First-principles data

* nickel vacancy in amorphous Ni60Nb40, site average: RPBE on r2SCAN geometries (remark: not checked against measurements; a learned potential made the glass; only 2 sites gave a value; sites were chosen for an easy hop of the host's atom) E_f (vs. bulk Ni) 1.65 eV
* amorphous In-Zn-O with In:Zn = 5:1, O atom (neighbours In at 2.08 Å (which has 5 O), In at 2.12 Å (5 O), In at 2.24 Å (6 O), In at 2.27 Å (6 O); 3.43 Å from the defect) at an O vacancy (charge +2; the missing O was bonded to 4 In; nearest metals In at 2.3 Å, In at 2.5 Å, In at 2.6 Å, In at 2.7 Å and Zn at 3.2 Å): r2SCAN ΔSCF (remark: not checked against measurements; a learned potential made the glass; without the cell's charged background, about 0.2 eV higher per unit of positive charge) O 1s BE shift vs. mean O BE of the defect-free film 0.14 eV
* gaseous chlorodimethylgallium (GaMe2Cl), Cl atom (bonded to Ga), free molecule: r2SCAN ΔSCF on r2SCAN+rVV10 geometries (remark: its lab check passed, but lacked some of these elements) vacuum-referenced Cl 2p3/2 core-level binding energy calibrated against one experimental peak 204.83 eV, Cl 2p3/2 core-level shift (CLS) from the line of Cl bound to H in gas-phase HCl -2.56 eV, initial-state component of the Cl 2p3/2 binding energy shift with respect to Cl bound to H in gaseous HCl -1.28 eV, final-state component ΔE_final of the Cl 2p3/2 shift from Cl bonded to H in HCl gas -1.28 eV
* gaseous Mo(NtBu), name: (tert-butylimido)molybdenum: CCSD(T)//ωB97X-D3(BJ) (remark: not checked against measurements; a ground state's spin is unsure; spin-contaminated) first vertical ionization energy 6.06 eV, adiabatic IE 6.04 eV, EA_v 0.36 eV, electron affinity E(optimized neutral) − E(optimized anion) 0.77 eV
* zinc-blende GaAs [F-43m], Zn on Ga's site, charge -1, no free-carrier scattering, 1e20 defects/cm³: PBEsol (partly with r2SCAN force constants) + T-matrix and Boltzmann transport (remark: the same calculation in r2SCAN missed its lab check on dopants that give free carriers; the defect's scattering is probably a little low; the change in the bonds probably reaches beyond the atoms calculated) lattice thermal conductivity (T = 300 K, boundary mean free path Λ_b = 20 nm) 5.82 W/m·K, lattice thermal conductivity (T = 300 K, boundary mean free path Λ_b = 100 nm) 12.6 W/m·K, lattice thermal conductivity (T = 300 K, boundary mean free path Λ_b = 1000 nm) 23.7 W/m·K
* gas-phase dissociation Mo(NtBu)Me⁺ → Mo(NtBu)⁺ + CH3: ωB97M-V//ωB97X-D3(BJ) (remark: not checked against measurements) ΔE of dissociation at 0 K 2.46 eV
* Ruddlesden-Popper phase Ba2TiO4, (001) film at 0% biaxial strain, space group Fmm2: DD-PBE0 on r2SCAN+rVV10 geometries (remark: not checked against measurements) computed band gap 3.75 eV
* amorphous SiO2 with 4.1 OH per nm², HfCl4 adsorbed, 1.45 nm² cell: rev-vdW-DF2//r2SCAN+rVV10 (remark: not checked against measurements; one patch of a glass that a learned potential made; the slab has a lower form) non-dissociative adsorption energy (negative if bound) -1.03 eV
* gas-phase ion-pair formation e⁻ + AlHPh → AlPh⁺ + H⁻ + e⁻: r2SCAN-D4//ωB97X-D3(BJ) (remark: not checked against measurements) thermodynamic threshold (T = 0 K) 8.85 eV
* amorphous Al2O3 between TaN(001) electrodes with 4.8 more O per nm², Al atom (bonded to 4 O at 1.75 to 1.79 Å; 5.0 Å into the amorphous Al2O3 from the electrode's outer plane) in a stack: LAK ΔSCF on r2SCAN geometries (remark: atoms' shifts narrowly missed their lab check; one small model of the interface; the stack has a lower, rebuilt form; the shift's zero is unsure by a few tenths of an eV; the frozen core made Al's shifts 12% off in test molecules) ΔE_B(Al 2p) relative to the a-Al2O3 average taken 3–5.5 Å from the metal electrode 0.09 eV
* V_O in a-Ga-Zn-O (Ga:Zn = 1:2), sample #3, 156 atoms: HSE06 (relaxed in HSE06) + transition-state theory with r2SCAN prefactors (remark: a learned potential made the glass; not checked against measurements; corrected for the glass's own relaxation) log D (base 10, D in cm²/s) at 100 °C with E_F pinned at the CBM and trapping in the 0 charge state -26.5, log D (base 10, D in cm²/s) at 200 °C with E_F pinned at the CBM and trapping in the 0 charge state -20.9, log D (base 10, D in cm²/s) at 300 °C with E_F pinned at the CBM and trapping in the 0 charge state -17.2, log D (base 10, D in cm²/s) at 400 °C with E_F pinned at the CBM and trapping in the 0 charge state -14.6
* non-crystalline Si3N4 with 4.3 surface NH2 and 4.3 surface NH per square nanometer, MoCl5 adsorbed on a full inhibitor layer of benzenethiol (bound by PhSH + NH2* → C6H5S* + NH3; 3.4 per nm²), surface cell area 1.16 nm²: transition-state theory on HSE06-D3(BJ)//r2SCAN+rVV10 (remark: not checked against measurements; one patch of a glass that a learned potential made; the slab has a lower form; with estimated vibrations) log10 of the molecular desorption rate constant in s⁻¹ at 250 °C 11.8, log10 of the molecular desorption rate constant in s⁻¹ at 400 °C 12.9